Computed values

According to HISS, ThSi2-type YSi2 has a density of states within about 0.2 eV of the Fermi level of 0.262 states/eV per atom.
According to PBEsol, Sr2Mg2HfScAu4 (C222) has a density of states within about 0.2 eV of the Fermi level of 0.942 states/eV per atom.
At the HISS level, SnSeTe (P-3m1) (-3% biaxial strain in the (0001) plane) shows a density of states within about 0.2 eV of the Fermi level of 0.237 states/eV per atom.
At the r²SCAN level, tungsten molybdenum germanide (WMoGe4) (C2/m) shows a density of states within about 0.2 eV of the Fermi level of 0.182 states/eV per atom, a Drude plasma energy (mean over directions) of 2.481 eV and a resistivity times mean free path, ρλ (mean over directions) of 47.96 10⁻¹⁶ Ω m².